{"compound": "CoPd3 (1 1 0)", "space_group": "P4/mmm, tetragonal", "system": "thickness t = 5.7 Å", "method": "HSE12s", "total magnetic moment per atom [μB/atom]": 0.82}
{"compound": "ZrFe4Si2 (0 0 1)", "space_group": "P42/mnm, tetragonal", "system": "thickness t = 9.2 Å", "method": "MS-PBEl", "total magnetic moment per atom [μB/atom]": 1.31}
{"compound": "HfCrS2Te2", "space_group": "P2/m, monoclinic", "system": "nanosheet, thickness of 2 layers", "method": "DFT-LDA", "total magnetic moment per atom [μB/atom]": 0.41}
{"compound": "CoPtCu", "space_group": "I4mm", "method": "N12", "total magnetic moment per atom [μB/atom]": 0.64}
{"compound": "TaFeSi (1 0 0)", "space_group": "Pnma, orthorhombic", "system": "thickness t = 9.2 Å", "method": "HSE06 hybrid DFT", "total magnetic moment per atom [μB/atom]": 0.82}
{"compound": "Y2Fe3Al", "space_group": "P63/mmc, hexagonal", "method": "HSE06 hybrid DFT", "total magnetic moment per atom [μB/atom]": 1.19}
{"compound": "Mn2B (0 1 0)", "space_group": "Fddd, orthorhombic", "system": "thickness t = 3.5 Å", "method": "r2SCAN+rVV10", "total magnetic moment per atom [μB/atom]": 1.98}
{"compound": "CsMnVCl6 (11-20)", "space_group": "P312, trigonal", "system": "thickness t = 9.5 Å", "method": "DFT (PBEsol)", "total magnetic moment per atom [μB/atom]": 0.78}
{"compound": "NiSnO3 (0001)", "space_group": "R-3, rhombohedral", "system": "thickness t = 9.2 Å", "method": "SOGGA", "total magnetic moment per atom [μB/atom]": 0.40}
{"compound": "Hf2Fe3Sn", "space_group": "P63/mmc", "system": "(10-10) surface, 13.1 Å film", "method": "DFT (PBEsol)", "remark": "doubtful", "total magnetic moment per atom [μB/atom]": 0.73}
{"compound": "Fe2PtNi4", "space_group": "Cm, monoclinic", "method": "DFT (PBEsol)", "total magnetic moment per atom [μB/atom]": 1.17}
{"compound": "Fe2Co2Al (0001)", "space_group": "R-3m, rhombohedral", "system": "thickness t = 12.3 Å", "method": "DFT (PBEsol)", "total magnetic moment per atom [μB/atom]": 1.51}
{"compound": "MnFe3CoNi (1 1 0)", "space_group": "P4mm, tetragonal", "system": "thickness t = 3.5 Å", "method": "HSEsol", "total magnetic moment per atom [μB/atom]": 2.69}
{"compound": "WCo2Pt (1 0 0)", "space_group": "I-4m2, tetragonal", "system": "thickness t = 3.7 Å", "method": "r2SCAN+rVV10", "total magnetic moment per atom [μB/atom]": 0.94}
{"compound": "HNiOCl (0 1 0)", "space_group": "R3m, rhombohedral", "system": "thickness t = 4.9 Å", "method": "PBEsol+SOC", "total magnetic moment per atom [μB/atom]": 0.49}
{"compound": "UCoAl", "space_group": "P-62m", "system": "(10-10) surface, 5.6 Å film", "method": "DFT (PBEsol)", "remark": "doubtful", "total magnetic moment per atom [μB/atom]": 0.60}
{"compound": "FeRhCu2", "space_group": "I-4m2", "system": "(100) surface, 5.5 Å film", "method": "DFT (PBEsol)", "total magnetic moment per atom [μB/atom]": 0.98}
{"compound": "NaLi3NpO5", "space_group": "Cm, monoclinic", "method": "DFT (PBEsol)", "total magnetic moment per atom [μB/atom]": 0.10}
{"compound": "ErScP2O8", "space_group": "I-4m2, tetragonal", "method": "DFT (PBEsol)", "total magnetic moment per atom [μB/atom]": 0.25}
{"compound": "La2NiTiO6 (11-20)", "space_group": "R-3, rhombohedral", "system": "thickness t = 11.1 Å", "method": "HSE06 hybrid DFT", "remark": "not the ground state", "total magnetic moment per atom [μB/atom]": 0.20}
{"compound": "double perovskite Ca2FeOsO6", "space_group": "P21/c", "method": "DFT (PBEsol)", "remark": "doubtful", "total magnetic moment per atom [μB/atom]": 0.20}
{"compound": "Rh2NiAl (1 1 0)", "space_group": "Fm-3m, cubic", "system": "thickness t = 8.3 Å", "method": "r2SCAN meta-GGA", "total magnetic moment per atom [μB/atom]": 0.52}
{"compound": "FePd3Cu (0 0 1)", "space_group": "Cmcm, orthorhombic", "system": "thickness t = 5.8 Å", "method": "DFT (PBEsol)", "total magnetic moment per atom [μB/atom]": 0.86}
{"compound": "Ti2Ni", "space_group": "I4/mmm", "system": "(001) surface, 14.4 Å film", "method": "DFT-LDA", "total magnetic moment per atom [μB/atom]": 0.00}